Ta$_{2}$NiPtSi$_{2}$ (space group P$\bar{4}$m2)
functional: r2SCAN
remark: doubtful: the cell and its end members may not have kept one structure
ΔE$_{mix}$ vs. F$\bar{4}$3m TaPtSi and F$\bar{4}$3m TaNiSi: -15.27 meV atom⁻¹